Simulation summary

RbNaTiO₃ in C2/c, monoclinic, calculated at 600 K | r²SCAN | median free path (heat carriers) 2.9 nm | median speed (heat carriers) 2.9 km/s | median lifetime (heat carriers) 1.3 ps